When the gas-phase dissociative ionization e⁻ + AlMe(OH)2 → AlMe(OH)⁺ + OH + 2 e⁻ is calculated with r²SCAN-D4//ωB97X-D3(BJ) (remark: not checked against measurements), the thermochemical threshold energy at 0 K is 12.07 eV.

We ran PBE0-D3(BJ)//ωB97X-D3(BJ) on the gas-phase ion-pair formation e⁻ + Mo(NtBu)2H → Mo(NtBu)H⁻ + NtBu⁺ (rearranged) + e⁻ (remark: not checked against measurements; a ground state's spin is unsure) and found that its thermochemical threshold energy at 0 K is 9.92 eV.